[SevenNet-0 (machine-learned potential)] FeNi2S4 (space group C2/m, monoclinic) (remark: doubtful: it relaxed to a cell whose proportions differ from the given one's by over 8%; without LO-TO splitting): highest zone-center phonon frequency = 338 cm⁻¹
[BEEF-vdW] MgTaZn2 (space group Fm-3m, cubic): density of states within about 0.2 eV of the Fermi level = 0.936 states/eV per atom, mean Fermi velocity = 3.194 10⁵ m/s, Drude plasma energy (mean over directions) = 4.853 eV, resistivity times mean free path, ρλ (mean over directions) = 8.123 10⁻¹⁶ Ω m²